Computed values

| Formula | Space group | Method | Remark | Formation energy from the elements [eV atom⁻¹] |
|---|---|---|---|---|
| Ta₅Sn | No. 65 | rev-vdW-DF2 | doubtful: it includes the strain energy of another functional's geometry | -0.02 |
| Fe₂Co₃Si₃ | No. 38 | PBEsol | - | -0.52 |
| Ta3V3RhNi | R3 | MS-B86bl | - | -0.23 |
| BaIrO₂ | No. 63 | mBEEF | doubtful: it includes the strain energy of another functional's geometry | -1.70 |
| Re3S3Se2Te | Cm | r²SCAN+rVV10 | - | -0.28 |
| Ge₂SeTe | No. 160 | HSE06 | - | -0.11 |
| Pd₅PtGe₈ | No. 10 | PBEsol | - | -0.34 |
| ZrTa2C3 | I4/mmm | PET-OMAD-S (machine-learned potential) | - | -0.80 |
| Mg₂YAg | No. 216 | PBEsol | - | -0.20 |
| Au₃O₄ | No. 14 | HSE06 | doubtful: it includes the strain energy of another functional's geometry | 0.17 |
| NaAgTeI₆ | No. 146 | PBEsol+D3 | - | -0.83 |
| Y3ZnGa2 | P-3m1 | PBEsol | - | -0.57 |
| V₂MnGeN | No. 140 | SevenNet-0 (machine-learned potential) | doubtful: it relaxed to a cell whose proportions differ from the given one's by over 8% | -0.61 |
| Ba8Cu3Au3Zn2 | Fmm2 | HSE06 | - | -0.31 |
| Mg₂PdAu₈ | No. 12 | HSE06 | doubtful: it includes the strain energy of another functional's geometry | -0.36 |
| Sc8Fe2InGa5 | I4/mmm | vdW-DF2 | doubtful: it includes the strain energy of another functional's geometry | -0.36 |